Calculated properties

manganese on the Ni sublattice at the Σ3 (112)[1-10] symmetric tilt grain boundary in NiAl with the CsCl structure, with 1.24 solute atoms per square nanometre
functional: PBEsol
remark: not checked against measurements
ΔE_seg, most stable site, referenced to the like site in bulk NiAl (negative for binding): -0.23 eV